Formula  Symmetry  System  Method  Result
In3GaSe4  No. 156  -  SevenNet-l3i5+D3(BJ) (machine-learned potential)  modulus of rigidity (Hill average) 11.33 GPa; E_VRH 29.95 GPa; elastic tensor component C11 61.82 GPa; elastic tensor component C12 31.46 GPa; elastic tensor component C13 11.55 GPa; elastic tensor component C33 36.02 GPa
Ge2PBr  -  freestanding sheet, -2% biaxial strain in its plane  PBEsol  harmonic average of the effective mass of holes over crystal directions 0.257 m_0; energy relative to the unstrained structure 5.090 meV/atom; average in-plane stress σ_2D (+ tensile, − compressive) -2.029 N/m